Q: What does PBEsol give for BaSbAs in P3m1?
A: The average DOS within approximately ±0.2 eV of the Fermi level is 0.195 states/eV per atom and the mean Fermi velocity ⟨vF⟩ is 6.081 10⁵ m/s.

Q: What does r²SCAN give for neutral V_{Ba} in MnBaCO3F2 in P63/m (relative to the pure elements, supercell of 48 atoms) (remark: doubtful: the cell's symmetry or starting geometry may have kept it from a lower structure)?
A: The E_form is 7.58 eV.

Q: What does PBEsol give for the (001) surface of IrPTe in P213 (slab thickness = 6.0 Å)?
A: The ionisation energy is 4.92 eV.

Q: What does LDA give for Cu4NiZr in F-43m (remark: doubtful: it includes the strain energy of another functional's geometry)?
A: The formation energy is -0.16 eV per atom.

Q: What does TPSS give for neutral V_{Na} in spinel sodium tungstate (calculated in a cell of 28 atoms)?
A: The calculated width of the largest electronic gap close to EF is 5.188 eV and the calculated energy separation between the highest filled and lowest empty states is 0.000 eV.

Task: estimate the MACE-MPA-0 (machine-learned potential) result for the (100) surface of TbNi2B2C in I4/mmm (3.5 Å film).
Answer: surface energy γ 2.00 J/m^2

Q: What does r2SCAN+SOC give for the (100) surface of AgInBi in Immm (6.2 Å film)?
A: The E_vac − EF is 3.87 eV.

Task: estimate the LDA result for Co2Mn3 in C2/c.
Answer: average DOS within approximately ±0.2 eV of the Fermi level 1.344 states/eV per atom